First-principles data

[PET-OMAD-S (machine-learned potential)] Nb2Cd3Sb2P2 [Cmm2]: highest zone-center phonon frequency of the computed cell = 412.5 1/cm
[DFT (PBEsol)] CdTiO₃ [R32, #155]: highest zone-center phonon frequency of the computed cell = 677.8 1/cm
[SevenNet-l3i5 (machine-learned potential)] BaSr₂Zr₂Nb₂O₁₂ [R3m, #160]: highest zone-center phonon frequency of the computed cell = 852.9 1/cm
[PET-MAD-S 1.6+D3(BJ) (machine-learned potential)] ZrSnN₂Cl₂ [Pmm2, #25]: highest zone-center phonon frequency of the computed cell = 750.8 1/cm
[PET-MAD-S 1.6 (machine-learned potential)] Si8GeC3 [Pm]: highest zone-center phonon frequency of the computed cell = 866.3 1/cm
[MACE-MPA-0 (machine-learned potential)] Mn₂AsPO₈ [Amm2, #38]: highest zone-center phonon frequency of the computed cell = 920.9 1/cm
[PET-OMat-S (machine-learned potential)] Sn₄InSb₃Se₁₀ [Pm, #6]: highest zone-center phonon frequency of the computed cell = 176.4 1/cm, ΔH_mix relative to Sn₂Sb₂Se₅ (Cm) and Sn₂In₂Se₅ (Cm) = 2.395 meV per atom
[DFT (PBE)] Ag₂InGaSe₄ [I4̄, #82]: highest zone-center phonon frequency of the computed cell = 219.1 1/cm, ΔH_mix relative to AgGaSe₂ (I4̄2d) and AgInSe₂ (I4̄2d) = 0.810 meV per atom
[DFT (PBEsol)] LuInO3 [R-3]: highest zone-center phonon frequency of the computed cell = 595.2 1/cm
[DFT (PBEsol)] zinc blende AgI: highest zone-center phonon frequency of the computed cell = 122.2 1/cm
[DFT (PBEsol)] BaSrTe₂O₆ [Pm, #6]: highest zone-center phonon frequency of the computed cell = 728.4 1/cm, Voigt–Reuss–Hill shear modulus = 18.20 GPa, VRH Young's modulus = 48.83 GPa, Voigt-Reuss-Hill Poisson ratio ν_VRH = 0.342, longitudinal sound speed in the polycrystalline material = 3.688 km s⁻¹, shear sound speed (polycrystalline) = 1.808 km s⁻¹
[MACE-MPA-0+D3(BJ) (machine-learned potential)] Ca₄Ti₂SiGeO₁₂ [I4/mmm, #139]: highest zone-center phonon frequency of the computed cell = 954.1 1/cm
[DFT (PBEsol)] SbI₃, 2D form: highest zone-center phonon frequency of the computed cell = 181.4 1/cm
[SevenNet-l3i5+D3(BJ) (machine-learned potential)] AlGa₃N₄ [P4̄3m, #215]: highest zone-center phonon frequency of the computed cell = 716.9 1/cm, ΔH_mix relative to GaN (F4̄3m) and AlN (F4̄3m) = -4.843 meV per atom
[DFT (r2SCAN)] SnGe3Se4 [Pm-3m]: highest zone-center phonon frequency of the computed cell = 126.0 1/cm
[PET-OMat-S (machine-learned potential)] Y₃ScAl₂N₆ [C2, #5]: highest zone-center phonon frequency of the computed cell = 629.7 1/cm